First-principles data

1. Sn(NMe2)4 adsorbed on fluorinated rutile SnO2(110), with 4.7 terminal F and 4.7 bridging F per nm², coverage 0.78 per nm², reacted: its Sn on 2 F, rearranged, and in the adsorbate 1 Sn-N bond opened and 1 N-N bond formed: rev-vdW-DF2//r2SCAN+rVV10 (remark: not checked against measurements; electrons probably enter the slab's conduction band, so it's sensitive to the cell and method; depends on the slab's thickness; other products may be lower) reactive adsorption energy from the gas (negative if exothermic) -2.78 eV
2. amorphous In-Zn oxide (In:Zn = 2:1), O atom (bonded to 2 In and 2 Zn; 2.94 Å from the defect) at interstitial H (charge +1; as a hydroxyl; nearest metals Zn at 2.3 Å, In at 2.6 Å, In at 2.7 Å, In at 2.8 Å and In at 3.0 Å): r2SCAN (remark: not checked against measurements; a learned potential made the glass; without the cell's charged background, about 0.2 eV higher per unit of positive charge; with the core hole its sign may differ) O 1s binding energy shift without final-state effects, relative to the O average in the defect-free film 0.30 eV, O 1s binding energy shift in the initial-state approximation, relative to the same atom without the defect 0.16 eV
3. HF-dosed β-Si<sub>3</sub>N<sub>4</sub>(10-10) with 4.5 nm⁻² NH<sub>2</sub> and 4.5 nm⁻² NH, at HF coverage 4.5 nm⁻², removal of one surface atom as NH3(g), A = 1.32 nm² per surface cell: RPBE//r2SCAN+rVV10 (remark: not checked against measurements; an upper bound) E<sub>removal</sub> (easiest site found, any ligands from the surface) 0.13 eV
4. In–As oxidation by H<sub>2</sub>O<sub>2</sub>(aq) in InAs modeled as the In(OH)<sub>2</sub>(H<sub>2</sub>O)-AsH<sub>2</sub> cluster, multi-step oxidation in 1 M etchant, no added explicit water molecules: r2SCAN-D4/SMD//B3LYP-D4 (remark: this method missed its lab check; includes the metal's uptake of water; the metal may hold too few waters) TS4 Gibbs energy ΔG referenced to the separate reactants at 25 °C (In–As bond rupture) -233.5 kJ mol⁻¹, G(product complex) − G(separated reactants) at 25 °C -253.6 kJ mol⁻¹
5. amorphous Ga-Zn-O with Ga:Zn = 5:1, Ga atom (bonded to 4 O; 3.74 Å from the defect) at interstitial H (charge -1; as a hydroxyl; nearest metals Ga at 2.4 Å, Zn at 2.5 Å, Zn at 2.5 Å, Ga at 2.6 Å and Ga at 2.7 Å): LAK on r2SCAN geometries (remark: such values missed their lab check; a learned potential made the glass; metals trap two of the electrons; includes a lasting rearrangement of the glass) ⁷¹Ga quadrupolar coupling constant C_Q 10.4 MHz
6. amorphous hydrogenated silicon carbide (a-SiC:H) containing 42 at.% hydrogen (Si<sub>40</sub>C<sub>44</sub>H<sub>60</sub> model), reaction Si-CH3 + HBr → Si-Br + CH4 of one molecule with one Si-CH3 bond, at a representative 1.86 Å Si–C bond, with the attacked Si coordinated by 4 C, and the leaving C by 3 H and 1 Si at 107°, 113° and 114° to that bond: transition-state theory on r2SCAN+rVV10 (remark: not checked against measurements; the glass is a bond-switching model; the highest of 2 saddles; no tunnelling or back reaction) log10(A/s⁻¹) at 25 °C (ZPE term included in A) 10.7, log10 of the first-order rate constant in s⁻¹ at 400 °C for a molecule adjacent to the bond 0.2, log10 of the reaction rate per bond in s⁻¹ at 400 °C, in equilibrium with the gas at 1 bar -8.4, log10(A/s⁻¹) at 400 °C (ZPE term included in A) 11.8, log10 of the first-order rate constant in s⁻¹ at 900 °C for a molecule adjacent to the bond 5.4, log10 of the reaction rate per bond in s⁻¹ at 900 °C, in equilibrium with the gas at 1 bar -2.6
7. the reaction cyclo[C(CH2CH3)(O)CHCCCH]* → CH3CH2C(O)CHCCCH* on Ir(100): optB88-vdW//rev-vdW-DF2 (remark: the same calculation in rev-vdW-DF2 missed its lab check) intrinsic activation energy of the surface step, from the adsorbed reactant 0.96 eV
8. Al-V co-doped m-Hf<sub>0.5</sub>Zr<sub>0.5</sub>O<sub>2</sub> (P21/c), 9.38 cat% Al and 9.38 cat% V, zero external stress, random alloy modelled by one Hf<sub>13</sub>Zr<sub>13</sub>Al<sub>3</sub>V<sub>3</sub>O<sub>64</sub> SQS: LDA (remark: not checked against measurements) theoretical band gap E<sub>g</sub> (counting any defect levels) 1.92 eV
9. α-cristobalite SiO<sub>2</sub>(101) slab with 4.9 single Si–OH groups per square nanometer of surface, reaction O-Nb(OEt)4* + H2O → O-Nb(OH)(OEt)3* + EtOH (co-reactant's ligand exchange; following O-H* + Nb(OEt)5 → O-Nb(OEt)4* + EtOH; the grafted Nb is bonded to one O and one OH of the surface), lateral cell size 1.63 nm²: r2SCAN+rVV10 (remark: this method missed its lab check on barriers) transition-state energy above the adsorbed reactants 0.26 eV, TS energy relative to isolated reactants -0.61 eV, reverse activation energy relative to the adsorbed products 0.18 eV
10. lanthanum-doped ZrO<sub>2</sub> in the polar Pca2_1 phase, La on 6.25% of cation sites with compensating V_O on 1.56% of O sites, film orientation (001), biaxial strain +1%, one Zr<sub>30</sub>La<sub>2</sub>O<sub>63</sub> SQS, switching path: uniform, via tetragonal: r2SCAN+rVV10 (remark: the tetragonal structure is distorted) transition-state cell volume normalised by the number of cation sites 35.14 Å3, theoretical band gap E<sub>g</sub> (at the transition state) 3.88 eV
11. clean α-Al<sub>2</sub>O<sub>3</sub>(0001) surface, surface Al atom (bonded to 3 O, and to I of the adsorbate; 0.4 Å above the adsorbate-free surface's top heavy atom; one of 3 alike) beside intact adsorbed TiI4, θ = 0.73 nm⁻²: PBEsol ΔSCF on r2SCAN+rVV10 geometries (remark: its lab check passed, but had no case like this; partly dissociated, with a bond stretched by over 18%; its calibration, in a metal, may not carry over; at best metastable, as a reacted form is lower) Al 2p3/2 binding energy (referenced to the vacuum level of the adsorbate-free surface, calibrated to one measured line) 78.59 eV
12. gas-phase silylation Mo(CH2CHCH2)Cp(CO)2 + SiH2Cl2 → Mo(SiHCl2)Cp(CO)2 + CH3CHCH2: PBE0-D3(BJ)//ωB97X-D3(BJ) (remark: not checked against measurements; part of the path wasn't followed, so the barrier may be higher) H(TS) − H(separated reactants) at 298 K on the singlet (S = 0) surface 79.6 kJ mol⁻¹
13. TaN (space group P-6m2, hexagonal), interstitial vanadium atom: r2SCAN (remark: not checked against measurements) E<sub>sol</sub>(V) vs. bulk V 9.63 eV
14. Rh(acac)3* → Rh(acac)2* + acac* step on rhodium (111) bearing 1.3 adsorbed acetylacetonate per nm², 1.57 nm² cell, acac: acetylacetonate: harmonic transition-state theory on r2SCAN+rVV10//rev-vdW-DF2 (remark: the same calculation in rev-vdW-DF2 missed its lab check on clean surfaces' barriers; the energy of spin polarization is rev-vdW-DF2's; DFT didn't follow the whole path; the slab's lower magnetic state isn't used; may be too fast, as any rise to the separated fragments isn't counted; further bonds break past the saddle) log10 k<sub>fwd</sub> (s⁻¹) at 200 °C -8.3, log10 k<sub>fwd</sub> (s⁻¹) at 300 °C -4.3, log10 k<sub>fwd</sub> (s⁻¹) at 400 °C -1.5
15. monoclinic HfO<sub>2</sub>, complex of Hf-site Sr and an interstitial H atom, charge 0, spin 1/2, about C1 symmetry, nucleus: O with 2 Hf at 2.03 to 2.10 Å, 1 O at 2.08 Å and 1 Sr at 2.36 Å, with the most spin: HSE06 (remark: this charge is never the stable one) principal component of A(¹⁷O) with the smallest absolute value 34.5 MHz, intermediate-magnitude principal value of the ¹⁷O hyperfine tensor 36.2 MHz, ¹⁷O principal hyperfine coupling constant (largest in magnitude) -237 MHz, core-polarization contribution to the ¹⁷O isotropic hyperfine coupling constant 78.0 MHz
16. monoclinic ZrO<sub>2</sub> (space group P2<sub>1</sub>/c, monoclinic), Zr-site Au, charge -2, spin 1/2, about C1 symmetry, nucleus: Zr with 7 O at 2.07 to 2.30 Å, 3.05 Å from the atom with the most spin: r2SCAN on HSE06 geometries (remark: not checked against measurements) quadrupole interaction constant eQV_zz/h for zirconium-91 -20.4 MHz